Simulation summary

[r2SCAN+rVV10] a free-standing (011) film of 8 cation layers cut from polar orthorhombic (Pca21) ZrO2, polar axis c, with 1 × (NH2⁻ added on the positive face and H⁺ added on the negative face) per 38 Å² cell (remark: not checked against measurements): average metal–oxygen bond distance for O bonded to 2 cations at the negatively poled surface = 2.07 Å, ⟨q_Bader⟩ of O bound to 2 cations at the P− face = -1.31 e, average metal–oxygen bond distance for O bonded to 3 cations at the negatively poled surface = 2.13 Å, ⟨q_Bader⟩ of O bound to 3 cations at the P− face = -1.32 e, mean bond length ⟨d⟩ between OH and its 2 cation neighbours on the face with negative bound charge = 2.22 Å, average Bader charge qB of OH bridging 2 cations on the negatively polarised face = -0.72 e
[r2SCAN+rVV10] a free-standing (010) film of 6 cation layers cut from polar orthorhombic (Pca21) Hf0.5Zr0.5O2, polar axis c, Hf and Zr in alternate planes, with 1 × (O added as a peroxide) on each face per 27 Å² cell (remark: not checked against measurements): mean M–(μ_2-O) bond distance on the face with the lower vacuum energy level = 2.04 Å, average QTAIM atomic charge of O coordinated to 2 cations at the surface with the lower vacuum level = -1.25 e, mean M–(μ_3-O) bond distance on the face with the lower vacuum energy level = 2.11 Å, average QTAIM atomic charge of O coordinated to 3 cations at the surface with the lower vacuum level = -1.32 e, mean M–(μ_4-O) bond distance on the face with the lower vacuum energy level = 2.20 Å, average QTAIM atomic charge of O coordinated to 4 cations at the surface with the lower vacuum level = -1.34 e
[r2SCAN+rVV10] polar o-phase (Pca21) HfO2 (001) film with 6 layers of metal ions and vacuum on both sides, polar axis: c, cell area: 26 Å², adsorbed H2O: 2 per face, H⁺ moved from positive to negative face: 1 (remark: not checked against measurements): average bond length of 2-fold coordinated O at the positive polar surface = 2.01 Å, mean Bader charge qB of μ_2-O at the surface on the positive side of the polarization = -1.30 e, d_avg(OH–cation) for 2-fold coordination at the positive polar surface = 2.16 Å, average QTAIM charge of OH with 2 cation neighbors at the surface with positive polarization charge = -0.68 e